Calculated properties

Calculations on SrPdPtP in Imm2, orthorhombic with DFT-r2SCAN yield a perceptual lightness L* of 70, a color coordinate a* of 1, a b* value of -6 and a C* of 6.